First-principles data

crystal & space group & case & theory & remark & computed bandgap [eV] & measured \\
\hline
Be$_2$Mg$_2$Se$_3$Te & R3m, #160 & - & DFT (PBE) & - & 1.2 & - \\
FePt & R$\bar{3}$m, #166 & under biaxial strain of -3% in the (0001) plane & DFT (PBEsol) & not the ground state & 0.0 & unstrained FePt (P4/mmm): band gap 0 eV (metallic, no gap) \\